First-principles data

According to DFT-r2SCAN, rhombohedral LaYO2(10-11) surface (R-3m, rhombohedral) has a work function of 2.84 eV.